[DFT-PBEsol] NiSSe (001) (P213, no. 198), 11.3 Å slab: E_surf = 0.38 J/m²
[DFT-r2SCAN] Zr2MoGe2 (zirconium molybdenum germanide) (P4/mbm, no. 127), (100) surface, 6.8 Å slab: E_surf = 2.37 J/m²
[MS1] intermetallic BaSrPdAg (110) (F-43m, no. 216), 13.5 Å slab (remark: doubtful: it includes the strain energy of another functional's geometry): E_surf = 0.43 J/m²
[DFT-r2SCAN] HfNbNiSi2 (hafnium niobium nickel silicide) (C2/m, no. 12), (010) surface, 5.7 Å slab: E_surf = 2.55 J/m²
[HSEsol] MgNi2Al (P4/mmm), (110) surface, 6.1 Å film (remark: doubtful: it includes the strain energy of another functional's geometry): E_surf = 1.67 J/m²
[optPBE-vdW] intermetallic Zr4PtCu (100) (I422, no. 97), 13.3 Å slab (remark: doubtful: it includes the strain energy of another functional's geometry): E_surf = 1.84 J/m²
[DFT-r2SCAN] MoRuGe (molybdenum ruthenium germanide) (P-6m2, no. 187), (11-20) surface, 6.3 Å slab: E_surf = 2.28 J/m²
[DFT-PBEsol] NiAgCu2 (I4/mmm), (100) surface, 3.7 Å film: E_surf = 1.59 J/m²
[r2SCAN+SOC] intermetallic BaSr2Ca3 (110) (P4/mmm, no. 123), 9.7 Å slab (remark: doubtful: the cells may differ in a second way, such as a distortion that only some of them made, so their differences needn't come from the stated change): E_surf = 0.41 J/m²
[SevenNet-0 (machine-learned potential)] L21 InMnPd2 (110), 6.7 Å slab: E_surf = 0.94 J/m²
[DFT-HSE06] SrCoGe2 (R-3m), (11-20) surface, 8.0 Å film (remark: doubtful: it includes the strain energy of another functional's geometry): E_surf = 0.72 J/m²
[DFT-HSE06] CoPTe (100) (Pmn21, no. 31), 5.4 Å slab (remark: doubtful: it includes the strain energy of another functional's geometry): E_surf = 1.20 J/m²
[DFT (LDA)] Au7Ag5 (C2/m), (010) surface, 4.3 Å film (remark: doubtful: it includes the strain energy of another functional's geometry): E_surf = 1.77 J/m²
[r2SCAN+D4] CsLiMgS2 (cesium lithium magnesium sulfide) (I-4m2, no. 119), (100) surface, 8.3 Å slab (remark: doubtful: it includes the strain energy of another functional's geometry): E_surf = 0.55 J/m²
[rev-vdW-DF2] BaSbAs (P3m1), (11-20) surface, 7.2 Å film (remark: doubtful: it includes the strain energy of another functional's geometry): E_surf = 0.47 J/m²
[DFT-PBEsol] Hf2N (Pnnm), (010) surface, 13.6 Å film: E_surf = 2.77 J/m²
[HSE12] Mn2FeGa (Fm-3m), (110) surface, 8.2 Å film (remark: doubtful: it includes the strain energy of another functional's geometry): E_surf = 1.01 J/m²
[DFT-PBEsol] Ta2W2Mo (R-3m), (10-11) surface, 11.3 Å film: E_surf = 3.79 J/m²
[DFT-PBEsol] Cd2ZnS2Te (Imm2), (010) surface, 6.3 Å film: E_surf = 0.42 J/m²
[EAM (force field)] Au5Ag2 (C2/c), (001) surface, 14.9 Å film: E_surf = 1.17 J/m²
[DFT-PBEsol] SnBr2 (tin bromide) (P63/m, no. 176), (10-10) surface, 14.3 Å slab: E_surf = 0.07 J/m²
[DFT (LDA)] SrLaAgSe3 (strontium lanthanum silver selenide) (P21/m, no. 11), (100) surface, 15.3 Å slab (remark: doubtful: it includes the strain energy of another functional's geometry): E_surf = 0.81 J/m²
[DFT-r2SCAN] Ru4Ni3 (C2/m), (001) surface, 22.8 Å film: E_surf = 2.76 J/m²
[DFT (LDA)] Hf2ZrC3 (hafnium zirconium carbide) (I4/mmm, no. 139), (110) surface, 9.3 Å slab (remark: doubtful: it includes the strain energy of another functional's geometry): E_surf = 2.09 J/m²
[DFT-r2SCAN] intermetallic Ti2Mo (001) (I4/mmm, no. 139), 14.1 Å slab: E_surf = 1.53 J/m²
[vdW-DF3-opt1] intermetallic Nb5W4 (110) (I4/mmm, no. 139), 13.7 Å slab (remark: doubtful: it includes the strain energy of another functional's geometry): E_surf = 2.84 J/m²
[DFT-r2SCAN] Hg4ZnSe2Te3 (Imm2), (100) surface, 6.6 Å film: E_surf = 0.20 J/m²
[vdW-DF-cx] intermetallic TiIrAl2 (100) (I-4m2, no. 119), 5.8 Å slab (remark: doubtful: it includes the strain energy of another functional's geometry): E_surf = 2.28 J/m²
[SevenNet-l3i5 (machine-learned potential)] intermetallic BaCu (11-20) (R-3m, no. 166), 6.6 Å slab: E_surf = 0.32 J/m²
[DFT-PBEsol] intermetallic Rh2Au3Zn4 (10-10) (P-3m1, no. 164), 3.7 Å slab: E_surf = 1.54 J/m²
[DFT-PBEsol] ClF6K (11-20) (R-3, no. 148), 7.5 Å slab: E_surf = 0.03 J/m²
[DFT-r2SCAN] NiB4 (R-3m), (11-20) surface, 7.2 Å film: E_surf = 2.32 J/m²